Computed values

PBEsol (partly with r2SCAN force constants) + T-matrix and Boltzmann transport predicts that Cr substituting for Ga in α-Ga2O3 in R-3c (neutral charge state, spin moment 3 μB, defect density 1×10²⁰ cm⁻³, orientationally averaged) (remark: the same calculation in r2SCAN missed its lab check; leaves out scattering by the defect's spin or reorientation) has a lattice thermal conductivity at 300 K (with only the defect's mass change) of 15.2 W/(m K) and a lattice thermal conductivity at 300 K (with only the defect's force-constant change) of 15.0 W/(m K).
PBEsol (partly with r2SCAN force constants) + T-matrix and Boltzmann transport predicts that Sr substituting for In in rhombohedral GaInO4Zn in R3m (ordered model, q = -1, n_def = 1×10²⁰ cm⁻³, without phonon-carrier scattering) (remark: the same calculation in r2SCAN missed its lab check on dopants that give free carriers; the defect's scattering is probably a little low; the real, disordered material conducts heat much less well) has a lattice thermal conductivity at 300 K (perpendicular to c) of 24.0 W/(m K) and a lattice thermal conductivity at 300 K (along c) of 15.9 W/(m K).
PBEsol (partly with r2SCAN force constants) + T-matrix and Boltzmann transport predicts that Fe substituting for Si in 4H-CSi (4H phase, 1×10²⁰ defects/cm³ on Si h sites, +2 charge state, spin moment 2 μB each, excluding scattering by free carriers) (remark: the same calculation in r2SCAN missed its lab check on dopants that give free carriers; the defect's scattering is probably a little low; leaves out scattering by the defect's spin or reorientation; from a small supercell, whose images affect the defect strongly; sensitive to a small gap between the defect's levels) has a lattice thermal conductivity at 300 K (perpendicular to c) of 228 W/(m K) and a lattice thermal conductivity at 300 K (along c) of 205 W/(m K).